Calculated properties

revPBE gives InBP₂ (space group P3m1, no. 156) (ε_[0001] = +2%, uniaxial) a density of states within about 0.2 eV of the Fermi level of 0.124 states/eV per atom, an energy relative to the unstrained cell of 5.281 meV/atom and a uniaxial stress, positive in tension of 3.907 GPa.
revTPSS predicts that β-MoGe2 (space group I4/mmm) (+1% biaxial strain in the (001) plane) has a density of states within about 0.2 eV of the Fermi level of 0.193 states/eV per atom and a mean Fermi velocity of 3.951 10⁵ m/s.
r²SCAN predicts that Zn₃TlPAs₂ (space group P-6m2, no. 187) ((0001) plane strained biaxially by -1%) has a density of states within about 0.2 eV of the Fermi level of 0.373 states/eV per atom, an energy relative to the unstrained cell of 2.002 meV/atom and a mean in-plane stress, positive in tension of -1.500 GPa.
PBEsol gives HfWN₂ (space group P-6m2, no. 187) (under 8 GPa pressure) a density of states within about 0.2 eV of the Fermi level of 0.323 states/eV per atom and a mean Fermi velocity of 2.905 10⁵ m/s.
LDA predicts that GaNbS₄ (space group P-6m2, no. 187) has a density of states within about 0.2 eV of the Fermi level of 0.999 states/eV per atom.
PBE gives A15 V₃Sn ((001) plane strained biaxially by +1%) a density of states within about 0.2 eV of the Fermi level of 1.455 states/eV per atom, an energy relative to the unstrained cell of 1.250 meV/atom and a mean in-plane stress, positive in tension of 1.777 GPa.
LDA+SOC predicts that LaPt3B (space group P6/mmm) (-1.6% biaxial strain in the (0001) plane) has a density of states within about 0.2 eV of the Fermi level of 0.412 states/eV per atom.
PBE gives TiP-type MoC a density of states within about 0.2 eV of the Fermi level of 0.347 states/eV per atom.
r²SCAN gives fluorite-type CoSi₂ ((001) plane strained biaxially by -0.8%) a density of states within about 0.2 eV of the Fermi level of 0.320 states/eV per atom, a mean Fermi velocity of 7.847 10⁵ m/s, an energy relative to the unstrained cell of 1.026 meV/atom and a mean in-plane stress, positive in tension of -1.681 GPa.
PBE gives Sr₂TiNbO₆ (space group P4/mmm, no. 123) ((001) plane strained biaxially by -1%) (remark: doubtful: the k-mesh, or the interpolation on it, may be too coarse) a density of states within about 0.2 eV of the Fermi level of 0.199 states/eV per atom.
TPSS gives WMo (space group Ama2, no. 40) (ε_[010] = -1.2%, uniaxial) (remark: doubtful) a density of states within about 0.2 eV of the Fermi level of 0.428 states/eV per atom.
PBEsol predicts that CaGa₂H₂ (space group P-3m1, no. 164) has a density of states within about 0.2 eV of the Fermi level of 0.053 states/eV per atom.
PBE gives HfWTi2Si4 (space group Pm) a density of states within about 0.2 eV of the Fermi level of 0.542 states/eV per atom.
PBE gives Ti₂CuAl (space group P4/mmm, no. 123) (+5.4% shear, axes [001] and [110]) a density of states within about 0.2 eV of the Fermi level of 1.002 states/eV per atom.
rev-vdW-DF2 predicts that GaBNP (space group P3m1, no. 156) (under 4 GPa pressure) has a density of states within about 0.2 eV of the Fermi level of 0.161 states/eV per atom and a mean Fermi velocity of 11.82 10⁵ m/s.
PBE predicts that SnCSi₆ (space group R3m, no. 160) (remark: doubtful) has a density of states within about 0.2 eV of the Fermi level of 0.089 states/eV per atom.
PBE+D4 predicts that C15 CaAl2 (space group Fd-3m) (at 2 GPa) has a density of states within about 0.2 eV of the Fermi level of 0.439 states/eV per atom.
PBE gives Ge₂C (space group P-3m1, no. 164) a density of states within about 0.2 eV of the Fermi level of 0.256 states/eV per atom.
RPBE gives MnVP₂ (space group Pmn2₁, no. 31) a density of states within about 0.2 eV of the Fermi level of 0.738 states/eV per atom.
PW91 gives SrHfCu₂Sb₄ (space group P4mm, no. 99) (under 6 GPa pressure) a density of states within about 0.2 eV of the Fermi level of 0.353 states/eV per atom.
PBE predicts that HfNbGe₄ (space group F222, no. 22) ((001) in-plane biaxial strain of +3%, no out-of-plane cell relaxation) has a density of states within about 0.2 eV of the Fermi level of 0.339 states/eV per atom, an energy relative to the unstrained cell of 22.65 meV/atom and a mean in-plane stress, positive in tension of 6.757 GPa.
r²SCAN gives Co₆ZnGeC₂ (space group P4/mmm, no. 123) ((001) plane strained biaxially by -1.6%) a density of states within about 0.2 eV of the Fermi level of 0.601 states/eV per atom, an energy relative to the unstrained cell of 7.963 meV/atom and a mean in-plane stress, positive in tension of -7.942 GPa.
r²SCAN+rVV10 gives TiMoS₄ (space group Cm, no. 8) a density of states within about 0.2 eV of the Fermi level of 0.549 states/eV per atom.
PBEsol predicts that V3Al (space group Pm-3n) has a density of states within about 0.2 eV of the Fermi level of 1.842 states/eV per atom, a spin polarisation near the Fermi level of 1.81 % and a largest spin moment on one atom of 0.125 μB.
PBE gives PbSn (space group I-4m2) (at 2 GPa) a density of states within about 0.2 eV of the Fermi level of 0.550 states/eV per atom and a mean Fermi velocity of 11.98 10⁵ m/s.
r²SCAN predicts that LiIn (space group Pm-3m, no. 221) has a density of states within about 0.2 eV of the Fermi level of 0.285 states/eV per atom and a mean Fermi velocity of 12.98 10⁵ m/s.
PBEsol gives WMoN2 (space group P3m1) (-4.5% biaxial strain in the (0001) plane, other dimensions held) a density of states within about 0.2 eV of the Fermi level of 0.565 states/eV per atom, an energy relative to the unstrained cell of 97.99 meV/atom and a mean in-plane stress, positive in tension of -33.30 GPa.
PBEsol predicts that HfZr₂N₃ (space group I4/mmm, no. 139) has a density of states within about 0.2 eV of the Fermi level of 0.308 states/eV per atom.
PBEsol predicts that Ti2PdZn (space group P4/mmm) (-3% biaxial strain in the (001) plane, other dimensions held) has a density of states within about 0.2 eV of the Fermi level of 0.961 states/eV per atom, a mean Fermi velocity of 2.784 10⁵ m/s, an energy relative to the unstrained cell of 28.31 meV/atom and a mean in-plane stress, positive in tension of -10.81 GPa.
LDA predicts that LuCu₅ (space group F-43m, no. 216) has a density of states within about 0.2 eV of the Fermi level of 0.539 states/eV per atom.
LDA predicts that InGe (space group I-4m2, no. 119) has a density of states within about 0.2 eV of the Fermi level of 0.479 states/eV per atom and a mean Fermi velocity of 10.54 10⁵ m/s.
PBE+D3(BJ) predicts that AgGaSeTe (space group P3m1, no. 156) has a density of states within about 0.2 eV of the Fermi level of 0.358 states/eV per atom and a mean Fermi velocity of 6.331 10⁵ m/s.